First-principles data

At the DFT-PBE level, LiNbO3-type ZnSnO3(11-20) surface (5.4 Å thick) shows a surface energy γ of 1.09 J/m².

At the DFT-PBEsol level, the (100) surface of TaW2Si6 (C2/m) (15.8 Å film) shows a surface energy γ of 2.59 J/m².

At the PET-OMat-S (machine-learned potential) level, Pd2InSb(100) surface (Pmn21) (3.9 Å thick) shows a surface energy γ of 0.69 J/m².

At the SevenNet-l3i5 (machine-learned potential) level, Co2NiSi6(100) surface (Immm) (7.6 Å thick) shows a surface energy γ of 1.47 J/m².

At the DFT-PBEsol level, rutile OsO2(100) surface (8.9 Å thick) shows a surface energy γ of 1.99 J/m².

According to DFT (LDA), fcc Co(111) surface (8.1 Å thick) (remark: doubtful: it includes the strain energy of another functional's geometry) has a surface energy γ of 2.60 J/m². Measurements on Co (Fm-3m) find a mean surface energy of 2.282 J/m² (high temperature, near melting point).

According to DFT-PBEsol, the (010) surface of MgCd2ZnS4 (Cm) (4.0 Å film) has a surface energy γ of 0.38 J/m².

At the DFT-PBEsol level, Li2Ag2Cl3Br(11-20) surface (R3m) (3.8 Å thick) shows a surface energy γ of 0.12 J/m².

At the DFT-PBEsol level, the (111) surface of Mg3Bi (Pm-3m) (7.9 Å film) shows a surface energy γ of 0.53 J/m².

According to DFT-PBE, IrNi2Au(110) surface (Pmmm) (6.5 Å thick) has a surface energy γ of 1.54 J/m².

According to DFT-PBEsol, the (10-10) surface of LuSc2N3 (P-3m1) (5.6 Å film) has a surface energy γ of 3.37 J/m².

At the SevenNet-l3i5 (machine-learned potential) level, TaSiC2(11-20) surface (P3m1) (6.4 Å thick) shows a surface energy γ of 1.74 J/m².

According to DFT (LDA), YAlO3(11-20) surface (R-3c) (7.9 Å thick) (remark: doubtful: it includes the strain energy of another functional's geometry) has a surface energy γ of 1.74 J/m².

At the DFT-PBEsol level, the (001) surface of Ni3Sn4 (C2/m) (15.0 Å film) shows a surface energy γ of 1.08 J/m².

According to rigid-ion Morse (force field), the (0001) surface of ilmenite-type MgGeO3 (R-3) (9.2 Å film) has a surface energy γ of 1.23 J/m².

According to DFT-PBE, hcp Zn(0001) surface (P63/mmc) (9.8 Å thick) has a surface energy γ of 0.33 J/m². In experiments on it, the surface energy is 0.575 J/m² (hcp, single crystal, (0001) face, cleavage).

At the DFT-PBE level, the (110) surface of B2 HfCo (Pm-3m) (13.2 Å film) (remark: not the ground state; doubtful: it includes the strain energy of another functional's geometry) shows a surface energy γ of 1.64 J/m².

According to MACE-MPA-0 (machine-learned potential), PtCrSb2(10-10) surface (P-3m1) (14.3 Å thick) has a surface energy γ of 0.68 J/m².

At the PBE+D3 level, Cu2SnS3(010) surface (Cc) (5.7 Å thick) (remark: doubtful: it includes the strain energy of another functional's geometry) shows a surface energy γ of 0.69 J/m².

According to PET-OMat-S (machine-learned potential), RhCo(11-20) surface (P-6m2) (9.2 Å thick) has a surface energy γ of 2.36 J/m².

At the DFT-r2SCAN level, the (110) surface of Ru2CoNi (Pmmm) (8.4 Å film) (remark: doubtful: it includes the strain energy of another functional's geometry) shows a surface energy γ of 2.26 J/m².

At the PW91 level, HfWC(11-20) surface (P3m1) (4.6 Å thick) (remark: doubtful: it includes the strain energy of another functional's geometry) shows a surface energy γ of 2.97 J/m².

According to revPBE, 3R-CaSi2(10-11) surface (9.7 Å thick) has a surface energy γ of 0.89 J/m².

According to EAM (force field), the (110) surface of FeCo4 (I4/mmm) (6.9 Å film) has a surface energy γ of 2.00 J/m².